DFT results

HSE06 predicts that rhombohedral GaAcF6 (R-3m) has a computed band gap of 8.6 eV. r2SCAN gives triclinic MoCaON2 (P1) a nearest neighbours (Mo–N) of 1.74 Å, a nearest neighbours (Mo–O) of 1.91 Å and a nearest neighbours (Ca–O) of 2.30 Å.